Task: estimate the SCAN result for BaMnGa3 [Pm-3m].
Answer: largest atomic moment 2.26 μB, magnetisation 0.00 T, size of the spin polarisation at Fermi level 0.00 % and lead of parallel spins over the best other order -230 meV per magnetic atom

Task: estimate the r²SCAN result for Ca5CdNiSe7 [R3m].
Answer: net moment 0.00 μB/atom

Task: estimate the r2SCAN+rVV10 result for TaNi2Te2 [Pnma].
Answer: shear modulus 28 GPa and Young's modulus 72 GPa

Q: What does r2SCAN+U give for MnGeO4(001) surface [#31]?
A: The surface energy is 1.34 J/m2.

Task: estimate the r2SCAN+rVV10 result for Li8AsCl5 [P-6m2].
Answer: net moment 0.00 μB/atom

Task: estimate the r²SCAN result for Sr3Nb2CS4 [#14].
Answer: computed band gap 0.00 eV

Task: estimate the r²SCAN result for Ta2O2N [#187].
Answer: energy of formation -2.01 eV/atom

Q: What does r²SCAN give for RuB3 [P3m1]?
A: The net moment is 0.00 μB/atom.